Computed values

Al5PAs3Sb (Imm2) by r²SCAN → K0 74 GPa
InPd₂Pu₂ (P4/mbm) by PET-OMat-S (machine-learned potential) (remark: not the ground state) → K0 77 GPa
NiAlPb (F-43m) by GGA-PBEsol → K0 91 GPa
Br₃HgK (Pm-3m) by vdW-DF3-opt2 → K0 28 GPa
Ti5MnRh4 (P4/mmm) by GGA-PBEsol → K0 207 GPa
Sc2ZrNiCu2Al3 (Amm2) by GGA-PBEsol → K0 119 GPa
La₂O₆SrTi (R-3) by SevenNet-l3i5 (machine-learned potential) → K0 86 GPa
Mg2Hg3S4Se (I-4m2) by r²SCAN → K0 54 GPa